{"formula": "triclinic nickel pyroarsenate", "sg": "P1, no. 1", "xc": "r2SCAN+U", "formation energy [eV per atom]": -1.4}
{"formula": "β-thulium disilicate", "case": "hole transport", "xc": "HSE", "Seebeck coefficient at 300 K (doping 1e+18 per cm³) [μV/K]": 688, "Seebeck coefficient at 300 K (doping 1e+19 per cm³) [μV/K]": 490, "Seebeck coefficient at 300 K (doping 1e+20 per cm³) [μV/K]": 296, "Seebeck coefficient at 300 K (doping 1e+21 per cm³) [μV/K]": 128}